Computed values

When the aqueous conversion of [WO3(C2H4NO2)(OH)]²⁻ (distorted octahedral, singlet, ligand bound by 1 amine N and 1 carboxyl O) to [WO3(C2H4NO2)(OH)]²⁻ (trigonal bipyramidal, singlet, ligand bound by 1 amine N) (ligand, in any protonation state: glycinate) is calculated with r2SCAN-D4/SMD//B3LYP-D4 with no outer waters (remark: not checked against measurements), the ΔG⦵ at 25 °C is 4.6 kJ mol⁻¹. When the aqueous conversion of [Cu(C2HO4)(H2O)2] (roughly seesaw, singlet, ligand bound by 2 carboxyl O, protonated at carboxyl O) to [Cu(C2HO4)(H2O)2] (T-shaped, singlet, ligand bound by 1 carboxyl O, protonated at carboxyl O) (ligand, in any protonation state: oxalate) is calculated with ωB97M-V/SMD//B3LYP-D4 with no outer waters (remark: not checked against measurements), the ΔG⦵ at 25 °C is 6.1 kJ mol⁻¹. When the aqueous conversion of [Zn(C4H5O6)(H2O)4]⁺ (octahedral, singlet, ligand bound by 1 alcohol OH and 1 carboxyl O, protonated at alcohol O, carboxyl O and coordinated alcohol O) to [Zn(C4H5O6)(H2O)5]⁺ (octahedral, singlet, ligand bound by 1 carboxyl O, protonated at alcohol O ×2 and carboxyl O) (balanced by liquid water; ligand, in any protonation state: L-tartrate) is calculated with LC-ωPBE-D3(BJ)/SMD//B3LYP-D4 with no outer waters (remark: not checked against measurements), the ΔG⦵ at 25 °C is 14.5 kJ mol⁻¹. We ran r2SCAN-D4/SMD//B3LYP-D4 with no outer waters on the aqueous conversion of [Sb(HPO4)(OH)2(H2O)]⁻ (seesaw, singlet, ligand bound by 1 phosphoryl O, protonated at phosphoryl O) to [Sb(H2PO4)(OH)3]⁻ (seesaw, singlet, ligand bound by 1 phosphoryl O, protonated at phosphoryl O ×2) (balanced by liquid water; ligand, in any protonation state: phosphate) (remark: not checked against measurements) and found that its ΔG⦵ at 25 °C is -4.0 kJ mol⁻¹. We ran ωB97M-V/SMD//B3LYP-D4 with no outer waters on the aqueous conversion of [In(C2H8N2)(H2O)4]³⁺ (octahedral, singlet, ligand bound by 2 amine N) to [In(C2H9N2)(OH)(H2O)4]³⁺ (octahedral, singlet, ligand bound by 1 amine N, protonated at amine N) (balanced by liquid water; ligand, in any protonation state: ethylenediamine) (remark: not checked against measurements) and found that its ΔG⦵ at 25 °C is 15.2 kJ mol⁻¹. When the aqueous conversion of [ZrCl2(OH)3(H2O)]⁻ (octahedral, singlet) to [ZrCl2(OH)3(H2O)2]⁻ (pentagonal bipyramidal, singlet) (balanced by liquid water) is calculated with r2SCAN-D4/SMD//B3LYP-D4 with no outer waters (remark: not checked against measurements), the ΔG⦵ at 25 °C is 28.4 kJ mol⁻¹. When the process [GeF$_{2}$(OH)$_{2}$(H$_{2}$O)$_{2}$](aq) → [GeF$_{2}$(OH)$_{2}$(H$_{2}$O)](aq) (octahedral singlet to trigonal bipyramidal singlet) (stoichiometry completed with H₂O(l)) is calculated with PBE0-D3(BJ)/SMD//B3LYP-D4 with no outer waters (remark: not checked against measurements), the ΔG⦵ at 25 °C is -21.7 kJ mol⁻¹. When the aqueous conversion of [Ru(C2H7NO)(H2O)4]³⁺ (octahedral, doublet, ligand bound by 1 alcohol OH and 1 amine N, protonated at coordinated alcohol O) to [Ru(C2H7NO)(H2O)5]³⁺ (octahedral, doublet, ligand bound by 1 amine N, protonated at alcohol O) (balanced by liquid water; ligand, in any protonation state: ethanolamine) is calculated with ωB97M-V/SMD//B3LYP-D4 with 12 explicit outer waters and a learned potential's vibrations (remark: not checked against measurements; unsure by about 10 kJ/mol), the ΔG⦵ at 25 °C is 26.0 kJ mol⁻¹. When the aqueous conversion of [TiO(C2H5NO2)(H2O)4]²⁺ (distorted octahedral, singlet, ligand bound by 1 carboxyl O, protonated at amine N) to [Ti(C2H6NO2)(OH)3(H2O)2]²⁺ (octahedral, singlet, ligand bound by 1 carboxyl O, protonated at amine N and carboxyl O) (balanced by liquid water; ligand, in any protonation state: glycinate) is calculated with ωB97M-V/SMD//B3LYP-D4 with no outer waters (remark: not checked against measurements), the ΔG⦵ at 25 °C is 1.0 kJ mol⁻¹. When the aqueous conversion of [Ag(C6H5N3)(H2O)3]⁺ (roughly tetrahedral, singlet, ligand bound by 1 ring N, protonated at ring N) to [Ag(C6H5N3)(H2O)2]⁺ (T-shaped, singlet, ligand bound by 1 ring N, protonated at ring N) (balanced by liquid water; ligand, in any protonation state: benzotriazole) is calculated with r2SCAN-D4/SMD//B3LYP-D4 with no outer waters (remark: not checked against measurements; a structure keeps a stray imaginary mode), the ΔG⦵ at 25 °C is -19.1 kJ mol⁻¹. We ran ωB97M-V/SMD//B3LYP-D4 with no outer waters on the aqueous conversion of [Zn(SO4)(OH)(H2O)4]⁻ (octahedral, singlet, ligand bound by 1 sulfuryl O) to [Zn(SO4)(OH)(H2O)2]⁻ (tetrahedral, singlet, ligand bound by 1 sulfuryl O) (balanced by liquid water; ligand, in any protonation state: sulfate) (remark: not checked against measurements) and found that its ΔG⦵ at 25 °C is -15.6 kJ mol⁻¹. When the aqueous conversion of [VO(C2HO4)(OH)(H2O)2]⁺ (distorted octahedral, singlet, ligand bound by 2 carboxyl O, protonated at carboxyl O) to [VO(C2HO4)(OH)(H2O)3]⁺ (octahedral, singlet, ligand bound by 1 carboxyl O, protonated at carboxyl O) (balanced by liquid water; ligand, in any protonation state: oxalate) is calculated with PBE0-D3(BJ)/SMD//B3LYP-D4 with no outer waters (remark: not checked against measurements), the ΔG⦵ at 25 °C is 18.7 kJ mol⁻¹. We ran ωB97M-V/SMD//B3LYP-D4 with no outer waters on the aqueous conversion of [In(NH3)2(H2O)4]³⁺ (octahedral, singlet) to [In(NH3)2(H2O)5]³⁺ (pentagonal bipyramidal, singlet) (stoichiometry completed with H₂O(l)) (remark: not checked against measurements) and found that its ΔG⦵ at 25 °C is 9.5 kJ mol⁻¹. When the aqueous conversion of [La(NH3)(H2O)7]³⁺ (square antiprismatic, singlet) to [La(NH3)(H2O)9]³⁺ (bicapped square antiprismatic, singlet) (balanced by liquid water) is calculated with r2SCAN-D4/SMD//B3LYP-D4 with no outer waters (remark: not checked against measurements), the ΔG⦵ at 25 °C is 16.9 kJ mol⁻¹. When the aqueous conversion of [Co(C4H4O6)(H2O)3] (octahedral, quartet, ligand bound by 1 alcohol OH and 2 carboxyl O, protonated at alcohol O and coordinated alcohol O) to [Co(C4H4O6)(H2O)5] (octahedral, quartet, ligand bound by 1 carboxyl O, protonated at alcohol O ×2) (balanced by liquid water; ligand, in any protonation state: L-tartrate) is calculated with ωB97M-V/SMD//B3LYP-D4 with 12 explicit outer waters and a learned potential's vibrations (remark: not checked against measurements; unsure by about 10 kJ/mol), the ΔG⦵ at 25 °C is 8.0 kJ mol⁻¹. When the aqueous conversion of [Zn(C3H4N2)(OH)(H2O)3]⁺ (trigonal bipyramidal, singlet, ligand bound by 1 ring N, protonated at ring N) to [Zn(C3H3N2)(H2O)5]⁺ (octahedral, singlet, ligand bound by 1 ring N) (balanced by liquid water; ligand, in any protonation state: pyrazole) is calculated with ωB97M-V/SMD//B3LYP-D4 with 12 explicit outer waters and a learned potential's vibrations (remark: not checked against measurements; unsure by about 10 kJ/mol), the ΔG⦵ at 25 °C is 15.0 kJ mol⁻¹.